rhombohedral Cu2SnBr6 (R-3), ion: Cu, by: vacancy, directions: 1; HSE06 (on a learned potential's structures, which DFT didn't relax again where its forces were small, with any size correction from that potential's own relaxations, and in HSE06's lattice) (remark: here with no correction for the supercell's size); Em(V_Cu) along the lowest-barrier path (HSE06): 0.24 eV